With r2SCAN meta-GGA, we obtain for Y₆Hg₂AlIn₃ (I4mm) (remark: without LO-TO splitting) a highest Γ-point phonon frequency of 225 cm^-1. Calculations on Cs3Rb2CuSb2 (R-3m) with r2SCAN meta-GGA (remark: without LO-TO splitting) yield a highest Γ-point phonon frequency of 231 cm^-1. With rVV10, we obtain for Mo2SSe2Te (Pm) (+2% biaxial strain in the (001) plane, other dimensions held) (remark: without LO-TO splitting) a highest Γ-point phonon frequency of 365 cm^-1. With DFT (PBEsol), we obtain for Mg2HgZnTe4 (Pmm2) (on the lattice of Cd2HgZnTe4) (remark: without LO-TO splitting) a highest Γ-point phonon frequency of 257 cm^-1. Calculations on Sr₃BAsO₃ (P6₃/mmc) with DFT (PBEsol) (remark: without LO-TO splitting) yield a highest Γ-point phonon frequency of 1231 cm^-1. Calculations on K₂Cd₂SSe₂ (C2/m) with DFT (PBEsol) (remark: without LO-TO splitting) yield a highest Γ-point phonon frequency of 335 cm^-1. With HSE06 hybrid DFT, we obtain for Fr4ClBr3 (Pm-3m) (remark: without LO-TO splitting) a highest Γ-point phonon frequency of 70 cm^-1. Calculations on BeCdGe₂P₄ (I-4) with HSE06 hybrid DFT (remark: without LO-TO splitting) yield a highest Γ-point phonon frequency of 531 cm^-1.